formula & system & functional & remark & average In 3d binding energy shift for 28 sites occupied by In, with respect to the In average in the defect-free film [eV] & minimum In 3d core-level shift (CLS) across 28 In sites, referenced to the mean In binding energy in the defect-free film [eV] & ΔBE(In 3d) relative to the In mean in the defect-free film (max of 28 In sites) [eV] & mean In 3d core-level binding-energy shift over the 12 sites bonded to 4 O (relative to the In mean in the defect-free film) [eV] \\
\hline
amorphous InGaZnO$_4$ with a low mass density of 5.24 g cm⁻³ & metal with a share of the trapped electrons at an O vacancy holding one H (charge -1; with two electrons trapped on metals) & LAK ΔSCF on r2SCAN geometries & not checked against measurements; a learned potential made the glass; without the cell's charged background, about 0.2 eV higher per unit of positive charge; some sites may ionize in a larger cell; some sites include a lasting rearrangement of the glass; most sites are probably less stable than at charge +1 & -0.44 & -1.23 & 0.33 & -0.57 \\